DFT results

Q: What does LDA give for Be-substituted rocksalt MgO (4 Be_Mg per 16-f.u. cell) (one quasi-random cell, (001) film clamped to the lattice of NbN, space group P1, pseudocubic axes a ≤ b) (remark: not checked against measurements; the rock-salt cell is far from its ideal form)?
A: The cell parameter a is 4.348 Å, the lattice parameter b is 4.350 Å, the unit-cell edge length c is 3.888 Å, the unit-cell volume per formula unit (V/Z) is 18.38 Å3 and the largest departure of a unit-cell angle from 90° is 1.3 deg.

Task: estimate the scalar-relativistic r2SCAN result for the rubidium–indium neutral-atom pair in isolation (lowest electronic state found, the interaction energy over the bare nuclei's repulsion) (remark: not checked against measurements).
Answer: screening function of the repulsive pair potential at 0.7 Å 0.0246, screening function of the repulsive pair potential at 0.8 Å 0.0171, screening function of the repulsive pair potential at 0.9 Å 0.0118, screening function of the repulsive pair potential at 1 Å 0.00834, screening function of the repulsive pair potential at 1.1 Å 0.00602 and screening function of the repulsive pair potential at 1.2 Å 0.00444

Q: What does r2SCAN+rVV10 give for antipolar orthorhombic (Pbca) ZrO2 with Y on 3.12% of the cation sites, Sc on 3.12% of the cation sites and compensating vacancies on 1.56% of the O sites (stress-free, one quasi-random Zr30YScO63 cell)?
A: The effective coordination number around Y is 6.8, the mean Y bond length is 2.266 Å, the effective coordination number around Zr is 6.8, the mean Zr bond length is 2.147 Å, the effective coordination number around Sc is 5.9 and the mean Sc bond length is 2.119 Å.

Q: What does r2SCAN+rVV10 give for a N3≡Ga• dangling bond near the SiO<sub>2</sub>/GaN polar-face interfaces (0.7 Å into the GaN from interface 1, the Ga face, (0001), of GaN against SiO2, total charge 0, reaction: Ga-H + H2O → Ga-OH + H2) (remark: one path at one site in one model; an end point may not be fully relaxed; more than one step, with one saddle converged; not checked against measurements)?
A: The saddle-point energy measured from the neutral passivated site and a gas-phase H<sub>2</sub>O molecule at infinite separation is 0.62 eV.

Q: What does CCSD(T)//ωB97X-D3(BJ) give for the silylation channel of the gas-phase HfCl<sub>4</sub> + SiHCl<sub>3</sub> reaction leading to Hf(SiCl<sub>3</sub>)Cl<sub>3</sub> + HCl (remark: not checked against measurements; its basis overbinds saddles with such heavy atoms, so the barrier is probably too low)?
A: The ΔH‡(298 K) relative to separated reactants on the singlet surface is 201.5 kJ mol⁻¹.

Task: estimate the r2SCAN ΔSCF on HSE06 geometries result for an O atom (bonded to 3 Al at 1.79 to 1.95 Å; 4.5 Å into the amorphous Al2O3 from the SiO2/Al2O3 interface nearest the channel's lower face) in a stack of Al<sub>2</sub>O<sub>3</sub> on Si(001) with an interfacial SiO<sub>2</sub> layer (remark: atoms' shifts narrowly missed their lab check; one small model of the interface; includes this model's interface dipole).
Answer: O 1s binding energy shift with respect to the average peak position within the amorphous SiO<sub>2</sub> on the upper surface of the channel -0.46 eV

Task: estimate the transition-state theory on RPBE with r2SCAN+rVV10's prefactor result for an isolated W adatom on W(110) with in-surface Sn at a concentration of 1/4 ML (remark: not checked against measurements; the added element's arrangement is assumed).
Answer: k<sub>hop</sub> per path along the easiest direction (T = 25 °C) 5e-25 s⁻¹, k<sub>hop</sub> per path along the easiest direction (T = 100 °C) 1.2e-17 s⁻¹, k<sub>hop</sub> per path along the easiest direction (T = 250 °C) 2.9e-09 s⁻¹ and k<sub>hop</sub> per path along the easiest direction (T = 400 °C) 0.00013 s⁻¹

Q: What does harmonic transition-state theory on r2SCAN+rVV10//rev-vdW-DF2 give for the reaction Al(C2H5)2(hfac)* → Al(C2H5)(hfac)* + C2H5* on Al-terminated θ-CuAl2(001) (hfac: hexafluoroacetylacetonate) (remark: the same calculation in rev-vdW-DF2 missed its lab check on barriers; the barrier may be too low, as DFT didn't follow the whole path)?
A: The log10 k<sub>fwd</sub> (s⁻¹) at 200 °C is 7.8, the log10 k<sub>fwd</sub> (s⁻¹) at 300 °C is 8.7, the log10 k<sub>fwd</sub> (s⁻¹) at 400 °C is 9.3, the log10 of the reverse rate coefficient in s⁻¹ per surface site at 300 °C, for unit coverages of the reacting species is 4.4 and the log10 of the probability of reaction per surface impingement from the gas at 300 °C is 0.0.

Q: What does ωB97M-V//ωB97X-D3(BJ) give for the product complex for the gas-phase abstraction reaction NbI<sub>5</sub> + CH<sub>3</sub> → NbI<sub>4</sub> + CH<sub>3</sub>I (doublet) (remark: not checked against measurements)?
A: The enthalpy relative to the separated reactants at 298 K is -164.1 kJ mol⁻¹.

Q: What does transition-state theory on optB88-vdW//r2SCAN+rVV10 give for the reaction Mo(CO)6 → MoC6O6(NH2)* (in which the surface's Si-N bond parts, with what it took from the surface in brackets) at a full inhibitor layer of acetylacetone (enol) (bound by Hacac + NH2* → C5H7O2* + NH3; 3.4 per nm²), less one molecule per cell, on amorphous Si<sub>3</sub>N<sub>4</sub> surface with 4.3 NH<sub>2</sub> nm⁻² and 4.3 NH nm⁻² (1.16 nm² cell, gas at 10 Pa) (remark: not checked against measurements; an unconfirmed saddle; its edge-sharing tetrahedra may be unusually reactive; one patch of a glass that a learned potential made; the product can fall back, so it assumes a further step that takes 1 s; the slab has a lower form; with estimated vibrations)?
A: The log10 of the net rate per site in s⁻¹ at 150 °C, ignoring competing reactions is -13.7, the log10 of the net rate per site in s⁻¹ at 250 °C, ignoring competing reactions is -13.6 and the log10 of the net rate per site in s⁻¹ at 350 °C, ignoring competing reactions is -13.6.

Task: estimate the GGA-PBEsol result for interstitial Cl at the prismatic ⟨a⟩ edge dislocation in Ru (P63/mmc) (Burgers vector 1/3⟨11-20⟩, line along [0001], glide plane (1-100), one defect per 8.5 Å of line).
Answer: distance between Cl and its closest neighboring atom at the core 2.24 Å, Löwdin Q(Cl), core site 0.24 e, distance of the lowest-energy site from the dislocation core centre 2.2 Å and excess Voronoi volume of its most stable site in the clean dislocation core 10.7 %

Q: What does TASK give for an O vacancy with extra NH, near the a-Al<sub>2</sub>O<sub>3</sub>/a-InGaZnO<sub>4</sub> interface (2.4 Å into the amorphous InGaZnO4 from interface 1) (remark: one site in one model; a metastable level in HSE06; the glass itself may hold the carrier; the same calculation in HSE06 missed its lab check)?
A: The thermodynamic transition level ε(+2/+1) relative to the valence band maximum of amorphous InGaZnO<sub>4</sub> is 0.14 eV.

Task: estimate the harmonic transition-state theory on optB88-vdW//rev-vdW-DF2 result for the reaction Ru(CO)4* → Ru(CO)3* + CO* on Al-terminated RuAl(100) precovered with 3.7 C2H5 per nm² (1.07 nm² cell) (remark: the same calculation in rev-vdW-DF2 missed its lab check on clean surfaces' barriers; it may split as it lands; the layer rearranges into a higher form than its reference, and a lower one may exist; may be too fast, as any rise to the separated fragments isn't counted).
Answer: log10 k<sub>fwd</sub> (s⁻¹) at 200 °C 11.4, log10 k<sub>fwd</sub> (s⁻¹) at 300 °C 11.6 and log10 k<sub>fwd</sub> (s⁻¹) at 400 °C 11.7

Task: estimate the RPBE result for a Mo adatom on Pt(100) (remark: the same calculation in r2SCAN+rVV10 missed its lab check on barriers; the adatom is metastable, as it's lower once it enters or rearranges the surface).
Answer: adatom migration barrier for hopping in the most favorable direction 1.686 eV and surface exchange barrier 0.003 eV

Task: estimate the r2SCAN+rVV10 result for one Rh atom on free-standing monolayer 1T-TiS2 with two S vacancies, one in each face and as close as they can be (at the transition state for passing through).
Answer: distance from the sheet's mid-plane 1.41 Å, Bader charge of Rh -0.51 e, minimum Rh–Ti separation 2.31 Å, minimum Rh–S separation 2.45 Å and deformation energy of the sheet 1.38 eV

Task: estimate the HSE result for the Ta interstitial (Ta<sub>i</sub>) in monoclinic ZrO<sub>2</sub>.
Answer: Ta–O nearest-neighbour bond length for charge +5 1.89 Å, Ta–O nearest-neighbour bond length for charge +4 1.95 Å, Ta–O nearest-neighbour bond length for charge +3 1.94 Å, Ta–O nearest-neighbour bond length for charge +2 2.07 Å and Ta–O nearest-neighbour bond length for charge +1 2.10 Å